- (11-20) FrPbCO3F surface (P-6m2), thickness t = 13.5 Å: r2SCAN+rVV10 (remark: doubtful: the cells may differ in a second way, such as a distortion that only some of them made, so their differences needn't come from the stated change) surface energy per unit area 0.3 J m-2
- (10-10) MgSc2B6 surface (P6/mmm), thickness t = 14.0 Å: vdW-DF-cx (remark: doubtful: it includes the strain energy of another functional's geometry) surface energy per unit area 3.2 J m-2
- (110) TiTaNbIr surface (F-43m), thickness t = 8.9 Å: MS-B86bl (remark: doubtful: it includes the strain energy of another functional's geometry) surface energy per unit area 2.5 J m-2
- (110) VMnCoSi surface (F-43m), thickness t = 4.0 Å: PET-OMat-S (machine-learned potential) surface energy per unit area 2.2 J m-2
- (100) YMn2B2 surface (I4/mmm), thickness t = 6.9 Å: DFT (r2SCAN) (remark: doubtful: it includes the strain energy of another functional's geometry) surface energy per unit area 2.0 J m-2
- (001) CsHg2GaTe4 surface (I222), thickness t = 9.4 Å: DFT (r2SCAN) surface energy per unit area 0.1 J m-2
- (100) LaRh2SbAs surface (P4/nmm), thickness t = 8.8 Å: MS1 (remark: doubtful: it includes the strain energy of another functional's geometry) surface energy per unit area 1.1 J m-2
- (001) SrIr4Ga2Ge4 surface (I-42m), thickness t = 13.4 Å: OFR2 (remark: doubtful: it includes the strain energy of another functional's geometry) surface energy per unit area 1.7 J m-2